DFT results

crystal  space group  functional  result
tetragonal GaZn7Ca2  P-4m2, tetragonal  r²SCAN  Ga quadrupolar coupling constant CQ (absolute value) 11.9 MHz; position of the highest-frequency peak in the gallium NQR spectrum 5.96 MHz
BaMnAgAs2  I-4m2  r²SCAN  As quadrupolar coupling constant CQ (absolute value) 35.9 MHz; position of the highest-frequency peak in the arsenic NQR spectrum 18.3 MHz
rhombohedral PaOI  R-3m, rhombohedral  r2SCAN+rVV10  I quadrupolar coupling constant CQ (absolute value) 164 MHz; position of the highest-frequency peak in the iodine NQR spectrum 49.3 MHz
monoclinic C2H4ClF6OSb  P2_1/c, monoclinic  r2SCAN+rVV10  O quadrupolar coupling constant CQ (absolute value) 7.65 MHz; position of the highest-frequency peak in the oxygen NQR spectrum 2.20 MHz; principal EFG component Vzz at the Cl site 33.9 ×10²¹ V/m²; Cl quadrupolar asymmetry parameter ηQ 0.57; Cl quadrupolar coupling constant CQ (absolute value) 66.9 MHz; position of the highest-frequency peak in the chlorine NQR spectrum 35.2 MHz